DFT results

Ga2Al6As6BiSb [Cm] was studied in PET-MAD-S 1.6 (machine-learned potential), where its volume equals 24.8 Å³ per atom. Within r²SCAN+rVV10, the (110) surface of Nb5CrMn4 [P4/mmm] (8.6 Å film) is found to have a density of states within about 0.2 eV of the Fermi level of 0.576 states/eV per atom, a spin polarisation near the Fermi level of -36.73 % and a largest spin moment on one atom of 3.125 μB. Pb4Hf3TiO12 [Pm] was studied in DD-r²SCANH, where its calculated widest gap near the Fermi level equals 4.513 eV and its calculated gap between filled and empty levels equals 4.513 eV. La substituting for Mg (site 2 of 2) in Mg3Zn4O7 [Imm2] (1 in 6) was studied in PBEsol, where its substitution energy equals -0.04 eV. Within PET-OMat-S (machine-learned potential), a (10-10)-oriented surface of Mg3Y3CuZn2 [P-62m] (19.2 Å thick) is found to have a surface energy of 1.08 J/m². A (10-10)-oriented surface of BaPdO3 [P63mc] (19.6 Å thick) was studied in r²SCAN+D3(BJ), where its electron affinity equals 2.23 eV. A neutral Co vacancy (V_Co) (4-fold site) in TiCo2NiSi2 [Pmn21] (24-atom host supercell) was studied in PBEsol, where its density of states within about 0.4 eV of the Fermi level equals 0.733 states/eV per atom. Within PBEsol, a (0001)-oriented surface of Co2PtNi3 [R-3m] (12.4 Å thick) is found to have a net magnetic moment of 1.00 μB per atom. The (001) surface of Sc2CrC2 [C2/m] (16.5 Å film) was studied in HSE06 (remark: doubtful: it includes the strain energy of another functional's geometry), where its surface energy equals 2.15 J/m². Ni2InSn2 [Pmmn] was studied in PBEsol, where its volume equals 17.8 Å³ per atom. Ba5SbP2 [Fmmm] was studied in OFR2, where its density of states within about 0.4 eV of the Fermi level equals 0.539 states/eV per atom. Zr3Ta3Ir2 [R32] was studied in PET-OMat-S (machine-learned potential), where its formation energy equals -0.42 eV per atom. Within r²SCAN+D3(BJ), SiO2 [C2/c] is found to have a calculated widest gap near the Fermi level of 6.704 eV and a calculated gap between filled and empty levels of 6.704 eV. As measured, SiO2 (amorphous, fused silica) has a band gap of 9.0 eV (298 K). Within HSE06, neutral antisite Rh on the Ge sublattice (Rh_Ge) in CaRh2GaGe [I4mm] (25-atom host supercell) is found to have a density of states within about 0.4 eV of the Fermi level of 0.333 states/eV per atom. Sc4Ag2ZnGa [R-3m] was studied in MACE-MPA-0 (machine-learned potential), where its formation energy equals -0.39 eV per atom. Within r2SCAN, Mg3Y3Pt2Al [P-62m] is found to have a formation energy of -0.75 eV per atom. A neutral H interstitial in RbAg3Te2 [P-3m1] (36-atom cell) was studied in AK13, where its net spin moment of the cell equals 1 μB and its largest spin moment on one atom equals 0.136 μB. Neutral antisite P on the As sublattice (P_As) in InGaPAs [P-4m2] (32-atom host supercell) was studied in HLE16, where its calculated widest gap near the Fermi level equals 0.829 eV and its calculated gap between filled and empty levels equals 0.829 eV. Zr substituting for Sc (Zr_Sc) (8-fold site) in Sc3PtNi2 [P4/mmm] (site fraction 1/12) was studied in AM05, where its density of states within about 0.4 eV of the Fermi level equals 0.720 states/eV per atom. A neutral Pt vacancy (V_Pt) in Sr6RhPt [P-31c] (32 atoms per supercell, pure elements as reference) was studied in PBEsol, where its formation energy equals 1.59 eV. Within HSE06, a (10-10)-oriented surface of Pd2Ag7 [P-31m] (17.0 Å thick) is found to have a work function of 4.15 eV. Pb substituting for Ga (Pb_Ga) in Cu2Ga2SeTe3 [C2] (site fraction 1/8) was studied in HSE06, where its substitution energy equals 1.46 eV. A neutral Cs vacancy (V_Cs) in CsCuSe4 [P212121] (48 atoms per supercell, pure elements as reference) was studied in MACE-MPA-0 (machine-learned potential), where its formation energy equals 2.62 eV. Within PBEsol, a (100)-oriented surface of YCu2Si2 [I4/mmm] (5.9 Å thick) is found to have a density of states within about 0.2 eV of the Fermi level of 0.570 states/eV per atom. A neutral Ir vacancy (V_Ir) in Ca2Ir3Si [R-3m] (24-atom host supercell) was studied in r2SCAN, where its density of states within about 0.4 eV of the Fermi level equals 0.506 states/eV per atom. InGaAl2N4 [I-4] was studied in r2SCAN, where its lattice constant a equals 4.570 Å and its lattice constant c equals 9.038 Å. Within optB86b-vdW, a sheet of Th2S2SeH2 [R-3m] (1 layer) (remark: doubtful: it includes the strain energy of another functional's geometry) is found to have a formation energy of -1.51 eV per atom. BeAg2SnSe4 [I-4] was studied in PBEsol (remark: without LO-TO splitting), where its highest zone-center phonon frequency equals 471 cm⁻¹. Within optB88-vdW, a (110)-oriented surface of V2In [I4/mmm] (8.9 Å thick) is found to have a calculated band gap of 0.00 eV. Within HSE06, Lu2GeTe [I-42d] is found to have a calculated band gap of 0.94 eV. Within r2SCAN, Na substituting for Zr (Na_Zr) in Zr3O [R-3c] (site fraction 1/24) is found to have a substitution energy of 2.30 eV. Within PBEsol, LaPt2Au2 [Immm] is found to have a density of 15.46 g/cm³, a mean distance to the nearest neighbour of 2.663 Å, a lattice constant a of 4.823 Å, a lattice constant b of 6.028 Å, a lattice constant c of 6.819 Å and a mean distance from Au to its 9 nearest neighbours of 2.953 Å.